Relaxed structures from a DFT study of a Ga vacancy near the interface of Al2SiO5 on GaN(0001)

They can include metastable forms and reference structures, such as a clean host or a free molecule. Learned potentials proposed many of the starting structures, and made any amorphous part.

A periodic cell (Al30Ga74H4N75O76Si15, charge +3), relaxed in r2SCAN:
274
Lattice="11.4785 0 0 -0.4415 11.47 0 0.5053 -0.5656 23.5528" pbc="T T T"
N 3.611 0.949 0.039
N 0.485 1.667 0.014
N 2.72 3.987 0.038
N 8.102 5.571 0.038
N 9.383 10.906 0.021
N 0.981 10.147 0.066
N 4.782 6.485 0.339
Ga 8.526 0.799 0.502
N 4.212 7.448 0.512
Ga 5.407 1.495 0.551
Ga 10.716 3.032 0.616
Ga 7.599 3.755 0.565
Ga 1.466 5.371 0.592
Ga 9.957 6.013 0.577
Ga 0.685 8.286 0.631
Ga 9.017 9.088 0.619
Ga 2.207 2.247 0.694
Ga 4.454 4.317 0.71
Ga 7.022 6.971 0.715
Ga 6.229 9.987 0.66
Ga -0.368 11.409 0.716
Ga 2.555 10.812 0.786
N 8.484 0.701 2.462
N 5.41 1.467 2.499
N 7.62 3.754 2.512
N 1.454 5.314 2.547
N 9.849 6.046 2.53
N 5.858 9.912 2.511
N 2.309 2.213 2.605
N 10.714 2.991 2.56
N 4.529 4.512 2.588
N 6.757 6.813 2.582
N 0.593 8.331 2.562
N 8.97 9.106 2.567
N 2.776 10.64 2.613
N -0.328 11.388 2.622
N 3.663 7.578 2.699
Ga 6.735 0.226 3.212
Ga 8.945 2.484 3.184
Ga 5.874 3.246 3.214
Ga 2.738 4.027 3.237
Ga 11.174 4.783 3.206
Ga 8.094 5.522 3.21
Ga 4.961 6.32 3.24
Ga 1.926 7.076 3.245
Ga 10.302 7.822 3.212
Ga 7.202 8.607 3.234
Ga 4.097 9.322 3.224
Ga 9.366 10.893 3.223
Ga 3.666 0.977 3.261
Ga 0.537 1.713 3.264
Ga 0.98 10.092 3.276
N 6.737 0.191 5.141
N 8.941 2.471 5.125
N 5.852 3.235 5.143
N 11.161 4.767 5.147
N 8.071 5.532 5.145
N 3.643 0.948 5.183
N 0.551 1.703 5.194
N 2.755 4.001 5.17
N 4.982 6.286 5.173
N 1.872 7.068 5.198
N 10.281 7.838 5.156
N 7.173 8.605 5.156
N 4.095 9.383 5.173
N 1 10.125 5.197
N 9.377 10.895 5.158
Ga 11.585 -0.082 5.845
Ga 8.504 0.698 5.808
Ga 5.41 1.461 5.816
Ga 2.315 2.223 5.842
Ga 10.702 2.99 5.8
Ga 7.621 3.744 5.791
Ga 4.525 4.515 5.809
Ga 1.439 5.287 5.822
Ga 9.842 6.049 5.79
Ga 6.735 6.805 5.801
Ga 3.654 7.578 5.805
Ga 8.948 9.104 5.809
Ga 5.848 9.877 5.827
Ga 0.563 8.34 5.853
Ga 2.766 10.627 5.854
N 8.501 0.69 7.747
N 5.392 1.459 7.748
N 10.703 2.981 7.743
N 7.61 3.735 7.731
N 4.509 4.512 7.745
N 9.84 6.046 7.728
N 6.719 6.803 7.737
N 11.577 -0.093 7.798
N 2.31 2.207 7.794
N 1.441 5.281 7.761
N 3.65 7.57 7.752
N 0.567 8.361 7.799
N 8.943 9.096 7.751
N 5.842 9.869 7.767
N 2.752 10.618 7.806
Ga 8.062 5.536 8.328
Ga 6.727 0.194 8.376
Ga 3.644 0.925 8.43
Ga 0.526 1.698 8.409
Ga 8.943 2.473 8.388
Ga 5.83 3.25 8.379
Ga 2.755 4.008 8.409
Ga 11.157 4.764 8.373
Ga 4.949 6.289 8.413
Ga 1.895 7.068 8.413
Ga 10.278 7.829 8.396
Ga 7.174 8.581 8.387
Ga 4.078 9.329 8.449
Ga 9.358 10.872 8.428
Ga 0.993 10.137 8.497
N 6.712 0.215 10.304
N 8.945 2.481 10.348
N 5.812 3.259 10.32
N 11.164 4.754 10.321
N 8.07 5.539 10.252
N 10.296 7.816 10.339
N 7.164 8.561 10.321
N 3.636 0.915 10.395
N 0.501 1.686 10.37
N 2.737 4.002 10.37
N 4.935 6.264 10.37
N 1.892 7.066 10.35
N 4.074 9.302 10.403
N 9.316 10.864 10.389
N 0.98 10.162 10.516
Ga 5.4 1.464 10.944
Ga 2.283 2.203 10.895
Ga 7.595 3.783 10.859
Ga 9.825 6.035 10.867
Ga 6.716 6.775 10.9
Ga 5.853 9.867 10.914
Ga 8.451 0.701 10.973
Ga 10.696 3.001 10.976
Ga 4.498 4.507 11.038
Ga 1.434 5.302 10.959
Ga 0.573 8.321 10.989
Ga 8.915 9.04 11.033
Ga 11.483 -0.073 11.058
Ga 3.641 7.526 11.132
Ga 2.816 10.595 11.128
H 9.081 8.885 12.548
O 6.11 10.186 12.644
O 7.56 3.793 12.71
O 9.775 5.662 12.715
O 6.813 6.391 12.69
O 5.448 1.787 12.816
O 2.223 2.056 12.76
O 0.883 8.175 12.834
O 11.068 0.332 12.924
O 8.344 1.007 12.859
O 11.095 3.142 12.884
O 4.145 4.152 12.898
O 1.181 5.468 12.855
O 3.547 7.105 12.919
O 3.295 10.475 12.912
Al 7.115 2.213 13.402
Al 0.593 1.754 13.507
Al 11.147 4.822 13.458
Al 8.164 5.405 13.493
Al 3.855 2.23 13.592
Al 2.109 6.697 13.788
Al 9.497 0.111 13.919
Si 6.42 10.007 14.171
Al 6.317 7.019 14.296
Si 0.505 8.835 14.266
O 8.109 10.04 14.274
Si 4.235 4.767 14.42
Si 2.82 10.821 14.391
O 1.273 10.247 14.461
O 8.097 6.994 14.636
O 3.443 0.917 14.705
O 10.466 8.867 14.685
O 5.901 8.604 14.758
O 8.704 4.455 14.879
O 5.511 5.587 14.865
Al 8.802 8.552 15.005
O 6.371 -0.295 15.14
O 7.191 2.295 15.086
O 4.056 3.256 15.117
O 2.894 5.504 15.074
O 0.739 1.697 15.188
O 11.203 5.216 15.242
O 1.148 7.565 15.162
O 9.755 0.654 15.519
O 3.468 10.268 15.863
Si 9.766 4.75 15.966
Al 0.937 0.722 16.534
Si 6.638 2.396 16.535
Al 0.079 6.753 16.473
Al 5.465 -0.344 16.585
Al 3.494 2.365 16.662
O 8.611 8.764 16.733
O 5.249 1.525 16.826
O 10.076 3.352 16.804
Al 9.46 1.548 16.904
O 1.735 3.471 16.893
Al 2.709 5.01 16.879
O 9.722 6.107 16.899
O 0.66 10.488 16.919
O 6.574 3.87 17.136
O 2.571 0.936 17.285
Al 2.567 10.621 17.409
O 7.756 1.616 17.539
O 1.437 6.13 17.465
O 6.716 6.928 17.534
O 3.855 6.696 17.562
O 11.148 8.05 17.619
Al 11.697 3.206 17.661
O 3.929 3.878 17.697
O 6.509 10.114 17.763
O 11.215 1.372 17.86
Si 8.084 9.665 17.941
Al 8.446 6.835 18.03
Si 0.352 9.387 18.087
O 4.148 10.833 18.203
O 9.307 -0.405 18.328
Si 5.306 6.982 18.259
O 2 9.051 18.275
Al 2.377 7.297 18.445
Al 5.495 4.048 18.455
O 11.276 4.119 19.076
O 8.254 8.431 19.086
Al 10.698 0.152 19.237
O 8.787 5.401 19.212
O 4.943 8.327 19.196
Al 5.428 10.206 19.182
O 5.447 5.637 19.275
O 11.225 10.213 19.303
Al 7.497 1.817 19.372
O 9.118 2.611 19.45
Si 9.739 4.172 19.622
O 6.194 2.967 19.663
O 6.931 0.183 19.974
O 2.334 7.046 20.124
O 10.709 0.931 20.88
Al 8.097 8.308 20.92
Al 5.854 5.927 20.969
Al 4.682 8.298 21.035
O 6.522 7.515 21.111
O 5.433 9.928 21.059
O 2.429 4.717 21.224
O 9.528 7.456 21.229
O 1.907 -0.391 21.319
O 7.639 2.037 21.35
O 1.446 2.563 21.264
O 10.115 3.862 21.25
O 0.228 5.974 21.275
O 8.105 10.038 21.259
O 4.612 2.438 21.429
O 0.461 8.595 21.413
Al 9.449 2.19 21.484
Si 6.185 2.93 21.54
Al 0.489 4.249 21.515
Si 2.629 6.317 21.536
O 4.298 6.585 21.501
Si 6.746 10.852 21.453
Al 0.89 0.961 21.694
Al 3.082 3.176 21.733
O 6.444 4.532 21.694
O 3.181 9.021 21.689
Si 10.999 7.308 21.784
Si 1.675 9.573 21.858
H 4.043 0.355 22.573
H 8.586 5.053 22.572
H 9.888 10.296 22.553
N 7.167 -0.329 23.243
N 2.28 6.499 23.24
N 9.477 1.977 23.395
N 6.321 2.702 23.452
N 11.742 4.174 23.461
N 10.857 7.278 23.548
N 7.768 8.082 23.508

A periodic cell (Al30Ga74H4N75O76Si15, charge +4, net moment 1 μB), relaxed in r2SCAN:
274
Lattice="11.4785 0 0 -0.4415 11.47 0 0.5053 -0.5656 23.5528" pbc="T T T"
N 3.614 0.898 0.03
N 0.468 1.671 0.01
N 2.676 3.953 -0.002
N 10.323 7.844 0.002
N 1.02 10.15 0.048
N 9.41 10.906 0.026
N 7.994 5.599 0.051
N 4.166 9.176 0.25
Ga 8.513 0.769 0.485
Ga 5.408 1.439 0.535
Ga 7.568 3.755 0.547
Ga 9.872 6.011 0.55
Ga 6.02 9.914 0.542
Ga 10.693 3.025 0.591
Ga 4.411 4.211 0.65
Ga 1.41 5.279 0.555
Ga 0.607 8.364 0.617
Ga 8.965 9.109 0.621
Ga 2.807 10.572 0.629
Ga 2.223 2.151 0.653
Ga 6.811 7.009 0.666
Ga -0.321 11.397 0.7
N 4.654 7.183 1.312
N 4.062 8.296 1.293
N 8.526 0.719 2.457
N 5.432 1.448 2.493
N 10.73 2.994 2.542
N 7.638 3.758 2.501
N 4.547 4.477 2.518
N 1.485 5.315 2.51
N 9.894 6.052 2.514
N 0.614 8.364 2.545
N 5.945 9.94 2.518
N 2.317 2.234 2.574
N 6.885 6.83 2.591
N 8.998 9.135 2.565
N 2.764 10.688 2.566
N -0.305 11.4 2.612
Ga 5.133 6.221 3.081
Ga 6.8 0.243 3.198
Ga 3.663 0.998 3.221
Ga 0.555 1.72 3.243
Ga 8.96 2.486 3.169
Ga 5.906 3.212 3.184
Ga 2.768 4.012 3.216
Ga 11.153 4.749 3.195
Ga 8.149 5.512 3.194
Ga 10.26 7.843 3.204
Ga 7.239 8.638 3.225
Ga 4.185 9.614 3.189
Ga 9.395 10.919 3.215
Ga 1.59 6.987 3.336
Ga 1.025 10.153 3.258
N 4.963 6.327 5.014
N 6.753 0.206 5.135
N 8.958 2.482 5.113
N 5.864 3.254 5.114
N 2.771 4.009 5.139
N 11.181 4.78 5.13
N 8.089 5.537 5.129
N 10.303 7.845 5.142
N 7.198 8.619 5.149
N 4.106 9.364 5.084
N 3.66 0.955 5.156
N 0.57 1.717 5.176
N 1.891 7.079 5.17
N 1.016 10.137 5.181
N 9.396 10.908 5.152
Ga 6.748 6.821 5.747
Ga 11.597 -0.063 5.839
Ga 8.521 0.71 5.807
Ga 5.424 1.475 5.8
Ga 2.333 2.222 5.829
Ga 10.715 2.992 5.795
Ga 7.637 3.751 5.778
Ga 4.54 4.534 5.759
Ga 1.455 5.261 5.83
Ga 9.853 6.057 5.788
Ga 3.683 7.588 5.773
Ga 8.966 9.123 5.808
Ga 5.88 9.889 5.805
Ga 2.774 10.644 5.833
Ga 0.56 8.384 5.862
N 8.518 0.701 7.741
N 5.409 1.474 7.73
N 10.718 2.992 7.732
N 7.625 3.744 7.714
N 4.526 4.537 7.697
N 1.456 5.295 7.745
N 9.853 6.057 7.716
N 6.719 6.809 7.686
N 3.665 7.584 7.707
N 8.957 9.106 7.741
N 5.846 9.878 7.739
N 11.596 -0.081 7.786
N 2.328 2.22 7.776
N 0.583 8.373 7.787
N 2.775 10.624 7.777
Ga 8.068 5.546 8.311
Ga 6.742 0.206 8.367
Ga 3.665 0.937 8.417
Ga 0.543 1.71 8.405
Ga 8.957 2.484 8.388
Ga 5.845 3.267 8.36
Ga 2.777 4.019 8.396
Ga 11.166 4.773 8.372
Ga 4.965 6.302 8.399
Ga 1.911 7.081 8.404
Ga 10.286 7.838 8.394
Ga 7.183 8.587 8.367
Ga 4.094 9.343 8.447
Ga 9.375 10.884 8.425
Ga 1.014 10.156 8.492
N 8.079 5.551 10.232
N 6.729 0.22 10.293
N 8.96 2.493 10.344
N 5.826 3.275 10.3
N 11.177 4.766 10.309
N 1.904 7.08 10.332
N 10.305 7.826 10.326
N 7.174 8.57 10.299
N 3.657 0.927 10.375
N 0.519 1.697 10.361
N 2.751 4.016 10.352
N 4.948 6.279 10.351
N 4.088 9.316 10.404
N 9.333 10.874 10.378
N 1.003 10.179 10.498
Ga 5.422 1.477 10.929
Ga 2.302 2.213 10.886
Ga 7.608 3.796 10.858
Ga 9.835 6.045 10.863
Ga 6.732 6.787 10.898
Ga 5.873 9.877 10.923
Ga 8.468 0.708 10.972
Ga 10.713 3.011 10.976
Ga 4.513 4.52 11.027
Ga 1.445 5.316 10.952
Ga 0.58 8.339 10.976
Ga 8.926 9.053 11.028
Ga 11.499 -0.064 11.053
Ga 3.65 7.535 11.126
Ga 2.833 10.617 11.139
H 9.091 8.911 12.543
O 6.18 10.181 12.649
O 7.575 3.797 12.71
O 9.784 5.654 12.701
O 6.845 6.408 12.686
O 5.483 1.784 12.803
O 2.261 2.031 12.75
O 1.185 5.481 12.842
O 0.851 8.217 12.804
O 11.09 0.328 12.915
O 8.367 1.005 12.856
O 11.128 3.144 12.875
O 4.164 4.158 12.876
O 3.55 7.115 12.908
O 3.334 10.593 12.925
Al 7.146 2.214 13.411
Al 0.619 1.746 13.501
Al 11.155 4.826 13.459
Al 8.184 5.406 13.503
Al 3.891 2.219 13.566
Al 2.144 6.661 13.802
Al 9.523 0.117 13.925
Si 6.469 10.005 14.185
Al 6.347 7.027 14.299
Si 0.534 8.84 14.259
O 8.161 10.031 14.315
Si 4.277 4.755 14.409
Si 2.857 10.847 14.429
O 1.329 10.233 14.47
O 8.123 6.993 14.65
O 3.486 0.96 14.775
O 5.538 5.592 14.844
O 5.926 8.606 14.76
O 10.507 8.832 14.752
O 8.737 4.452 14.888
O 7.228 2.299 15.098
O 4.153 3.235 15.079
O 2.9 5.433 15.053
O 1.202 7.561 15.123
Al 8.834 8.54 15.072
O 6.421 -0.314 15.173
O 0.788 1.673 15.169
O 11.199 5.252 15.233
O 9.755 0.727 15.5
O 3.515 10.287 15.885
Si 9.776 4.788 15.989
Al 0.092 6.79 16.433
Al 3.692 2.214 16.544
Al 1 0.859 16.612
Si 6.692 2.384 16.555
Al 5.129 11.023 16.659
O 5.346 1.455 16.848
Al 2.595 4.884 16.829
O 8.577 8.691 16.815
Al 9.483 1.611 16.887
O 10.045 3.424 16.906
O 9.733 6.136 16.922
O 0.683 10.598 16.933
O 1.533 3.485 16.954
O 6.551 3.849 17.158
O 2.645 0.987 17.322
O 1.456 6.145 17.396
Al 2.599 10.659 17.423
O 3.906 6.808 17.516
O 7.807 1.63 17.573
O 3.885 3.808 17.599
O 6.692 6.89 17.607
O 11.182 8.107 17.55
Al 11.604 3.252 17.842
O 6.476 10.069 17.815
O 11.173 1.407 17.914
Al 8.422 6.866 18.039
Si 0.37 9.441 18.046
Si 8.055 9.614 18.027
O 2.01 9.089 18.229
O 4.165 10.812 18.248
Si 5.287 7.011 18.334
Al 2.413 7.341 18.323
Al 5.419 4.049 18.435
O 8.838 11.005 18.373
O 8.741 5.425 19.218
O 8.201 8.389 19.178
Al 10.659 0.124 19.255
O 11.259 4.153 19.302
O 5.319 5.614 19.316
O 4.968 8.297 19.349
Al 5.376 10.117 19.271
O 11.232 10.219 19.29
Al 7.464 1.823 19.402
O 9.084 2.654 19.508
O 6.14 2.982 19.677
Si 9.645 4.214 19.704
O 6.956 0.166 20.016
O 2.298 7 19.978
O 10.635 0.938 20.889
Al 5.651 5.907 21.024
O 2.389 4.662 21.148
Al 8.039 8.209 21.057
O 1.374 2.544 21.233
O 9.5 7.302 21.229
O 5.417 9.941 21.161
O 1.822 -0.368 21.307
O 10.004 3.943 21.337
O 6.44 7.429 21.26
O 8.099 9.964 21.293
O 7.591 2.091 21.354
O 4.549 2.346 21.426
Al 0.434 4.218 21.387
O 0.406 6.041 21.364
Si 2.457 6.28 21.381
Al 4.672 8.31 21.362
O 0.365 8.632 21.415
Al 9.393 2.216 21.501
Si 6.101 2.904 21.536
O 3.063 9.039 21.517
Si 6.769 10.829 21.482
O 4.123 6.572 21.643
Al 0.81 0.961 21.698
Al 3.029 3.124 21.684
O 6.185 4.516 21.809
Si 10.97 7.323 21.796
Si 1.611 9.601 21.823
H 4.089 0.357 22.561
H 8.499 5.072 22.584
H 9.904 10.288 22.558
N 2.116 6.46 23.175
N 7.207 -0.322 23.251
N 9.454 1.977 23.4
N 6.3 2.645 23.45
N 11.689 4.184 23.419
N 7.773 8.101 23.489

A periodic cell (Al30Ga74H4N75O76Si15, charge +4, net moment 1 μB), relaxed in r2SCAN:
274
Lattice="11.4785 0 0 -0.4415 11.47 0 0.5053 -0.5656 23.5528" pbc="T T T"
N 3.622 0.844 0.046
N 0.481 1.661 0.007
N 8.061 5.559 0.009
N 9.42 10.91 0.021
N 1.02 10.135 0.076
N 4.174 9.06 0.219
Ga 8.514 0.764 0.482
Ga 5.408 1.424 0.534
Ga 7.582 3.73 0.537
Ga 9.924 5.991 0.55
Ga 10.706 3.011 0.592
Ga 4.42 4.195 0.631
Ga 1.427 5.257 0.557
Ga 7.006 7.001 0.641
Ga 0.602 8.35 0.631
Ga 9 9.122 0.62
Ga 6.057 9.914 0.595
Ga 2.236 2.129 0.654
Ga 2.8 10.527 0.696
Ga -0.316 11.399 0.712
N 4.329 7.913 0.925
N 3.994 7.823 2.167
N 8.512 0.728 2.453
N 5.416 1.482 2.492
N 10.723 3.006 2.541
N 7.625 3.772 2.488
N 4.523 4.558 2.486
N 1.467 5.326 2.506
N 9.862 6.062 2.508
N 6.79 6.842 2.522
N 5.917 9.963 2.522
N 0.125 -0.061 2.62
N 2.316 2.241 2.574
N 0.601 8.369 2.552
N 8.986 9.137 2.563
N 2.763 10.689 2.605
Ga 5.039 6.309 3.112
Ga 6.775 0.267 3.2
Ga 3.658 1.002 3.233
Ga 0.549 1.732 3.248
Ga 8.95 2.498 3.167
Ga 5.883 3.257 3.172
Ga 2.753 4.027 3.206
Ga 11.142 4.769 3.196
Ga 8.102 5.532 3.178
Ga 10.261 7.847 3.21
Ga 7.214 8.653 3.212
Ga 4.151 9.544 3.227
Ga 9.38 10.929 3.219
Ga 1.665 7.021 3.296
Ga 1.012 10.161 3.271
N 4.959 6.341 5.04
N 6.745 0.222 5.134
N 8.948 2.498 5.109
N 5.85 3.274 5.102
N 2.766 4.025 5.13
N 11.171 4.795 5.127
N 8.071 5.559 5.111
N 10.295 7.857 5.142
N 7.185 8.627 5.134
N 4.102 9.387 5.128
N 3.652 0.97 5.165
N 0.562 1.73 5.177
N 1.899 7.095 5.152
N 1.008 10.149 5.19
N 9.386 10.92 5.152
Ga 11.589 -0.052 5.843
Ga 8.511 0.725 5.808
Ga 5.415 1.492 5.801
Ga 2.326 2.239 5.831
Ga 10.707 3.007 5.794
Ga 7.624 3.768 5.771
Ga 4.531 4.552 5.766
Ga 1.45 5.284 5.817
Ga 9.84 6.069 5.782
Ga 6.735 6.835 5.76
Ga 3.678 7.607 5.796
Ga 8.955 9.132 5.805
Ga 5.871 9.905 5.814
Ga 2.77 10.658 5.847
Ga 0.559 8.388 5.855
N 8.509 0.713 7.741
N 5.402 1.486 7.732
N 10.71 3.004 7.73
N 7.616 3.758 7.707
N 4.518 4.548 7.702
N 1.45 5.308 7.737
N 9.842 6.066 7.709
N 6.713 6.823 7.694
N 3.658 7.593 7.724
N 8.948 9.117 7.738
N 5.846 9.891 7.747
N 11.588 -0.07 7.787
N 2.32 2.233 7.777
N 0.576 8.38 7.782
N 2.766 10.638 7.789
Ga 8.06 5.556 8.313
Ga 6.735 0.218 8.374
Ga 3.656 0.95 8.424
Ga 0.535 1.721 8.406
Ga 8.948 2.497 8.386
Ga 5.836 3.277 8.365
Ga 2.768 4.032 8.398
Ga 11.16 4.785 8.367
Ga 4.958 6.311 8.409
Ga 1.902 7.091 8.408
Ga 10.279 7.848 8.389
Ga 7.178 8.6 8.377
Ga 9.367 10.895 8.426
Ga 4.09 9.355 8.451
Ga 1.005 10.164 8.494
N 8.073 5.557 10.234
N 6.721 0.229 10.301
N 8.953 2.501 10.342
N 5.819 3.282 10.303
N 11.174 4.776 10.305
N 1.896 7.09 10.334
N 10.296 7.834 10.321
N 7.169 8.579 10.309
N 3.647 0.936 10.382
N 0.512 1.706 10.361
N 2.746 4.026 10.353
N 4.942 6.285 10.359
N 4.086 9.324 10.401
N 9.327 10.885 10.379
N 0.993 10.185 10.499
Ga 5.412 1.485 10.938
Ga 2.293 2.224 10.891
Ga 7.601 3.802 10.861
Ga 9.829 6.053 10.86
Ga 6.726 6.793 10.904
Ga 5.866 9.886 10.934
Ga 8.463 0.718 10.976
Ga 10.707 3.021 10.973
Ga 4.506 4.526 11.037
Ga 1.442 5.326 10.953
Ga 0.57 8.346 10.978
Ga 8.922 9.062 11.03
Ga 11.493 -0.054 11.058
Ga 3.643 7.547 11.127
Ga 2.826 10.618 11.136
H 9.099 8.93 12.546
O 7.569 3.795 12.712
O 9.783 5.661 12.698
O 6.842 6.403 12.688
O 6.177 10.183 12.661
O 5.47 1.786 12.811
O 2.244 2.05 12.752
O 1.193 5.482 12.843
O 0.82 8.207 12.805
O 11.084 0.337 12.924
O 8.363 1.006 12.862
O 11.119 3.152 12.871
O 4.159 4.153 12.886
O 3.545 7.129 12.907
O 3.327 10.521 12.915
Al 7.135 2.213 13.413
Al 0.61 1.761 13.508
Al 11.159 4.834 13.452
Al 8.185 5.4 13.503
Al 3.873 2.212 13.588
Al 2.151 6.661 13.811
Al 9.514 0.114 13.932
Si 6.459 9.999 14.199
Al 6.345 7.013 14.305
Si 0.518 8.832 14.261
O 8.153 10.027 14.329
Si 4.273 4.744 14.418
Si 2.846 10.822 14.41
O 1.304 10.233 14.455
O 3.451 0.926 14.73
O 8.121 6.98 14.652
O 5.548 5.568 14.847
O 5.925 8.594 14.767
O 10.498 8.817 14.774
O 8.756 4.434 14.874
O 7.215 2.287 15.099
O 4.111 3.232 15.105
O 2.923 5.467 15.062
O 1.202 7.565 15.13
Al 8.822 8.53 15.079
O 6.41 -0.319 15.187
O 0.76 1.715 15.186
O 11.22 5.247 15.225
O 9.765 0.709 15.513
O 3.501 10.273 15.876
Si 9.798 4.78 15.97
Al 0.092 6.791 16.441
Al 0.964 0.782 16.561
Al 3.586 2.312 16.638
Si 6.671 2.365 16.555
Al 5.098 11.057 16.663
O 8.562 8.668 16.825
O 5.297 1.479 16.853
Al 9.489 1.628 16.881
O 10.102 3.418 16.878
O 1.694 3.498 16.94
Al 2.712 4.994 16.882
O 9.74 6.13 16.897
O 0.671 10.54 16.906
O 6.597 3.835 17.162
O 2.601 0.961 17.305
O 1.442 6.15 17.419
Al 2.589 10.645 17.409
O 3.87 6.639 17.515
O 6.695 6.813 17.528
O 7.8 1.602 17.563
O 11.16 8.087 17.585
O 3.944 3.836 17.669
Al 11.705 3.239 17.761
O 6.475 10.08 17.827
O 11.195 1.392 17.884
Al 8.418 6.841 18.002
Si 8.04 9.6 18.035
Si 0.371 9.417 18.055
O 2.015 9.068 18.223
O 4.147 10.804 18.248
Si 5.297 6.947 18.273
Al 2.422 7.33 18.35
O 8.852 10.968 18.4
Al 5.492 4.039 18.455
Al 10.68 0.125 19.24
O 11.307 4.11 19.239
O 8.781 5.388 19.183
O 4.963 8.244 19.199
O 8.16 8.347 19.17
Al 5.328 10.01 19.244
O 5.379 5.603 19.318
O 11.272 10.232 19.294
Al 7.488 1.794 19.403
O 9.118 2.611 19.474
Si 9.697 4.172 19.645
O 6.181 2.974 19.693
O 6.961 0.169 20.05
O 2.301 7.004 20.003
O 10.662 0.922 20.886
Al 5.643 5.917 21.02
Al 8.035 8.194 21.033
O 5.423 9.878 21.135
O 1.403 2.525 21.223
O 2.399 4.653 21.152
O 9.501 7.295 21.229
O 1.855 -0.386 21.328
O 10.054 3.914 21.288
O 6.423 7.436 21.313
O 8.102 9.939 21.296
O 7.629 2.12 21.361
O 4.574 2.336 21.424
Al 0.463 4.199 21.372
O 0.408 6.026 21.361
Si 2.461 6.272 21.395
O 0.376 8.623 21.427
Al 9.424 2.202 21.487
Si 6.126 2.905 21.53
Si 6.762 10.793 21.466
O 3.079 9.012 21.59
Al 0.833 0.945 21.692
Al 3.052 3.109 21.675
O 4.123 6.552 21.675
Al 4.698 8.302 21.679
O 6.164 4.523 21.826
Si 10.975 7.31 21.789
Si 1.622 9.586 21.854
H 8.581 5.035 22.543
H 4.083 0.284 22.576
H 9.913 10.292 22.553
N 7.199 -0.354 23.249
N 2.117 6.447 23.189
N 9.471 1.964 23.393
N 6.314 2.628 23.447
N 11.713 4.162 23.409
N 3.193 3.363 23.543
N 7.8 8.109 23.492
N 10.834 7.266 23.55
